Q: What does RPBE give for GeH4 on an otherwise clean Co(0001) surface (coverage 1.19 per nm², reacted: split into GeH (on Co) and 3 × H (on Co), 3 Ge-H bonds opened)?
A: The shortest bond length between an Ge atom of the adsorbate and an Co atom of the surface is 2.32 Å.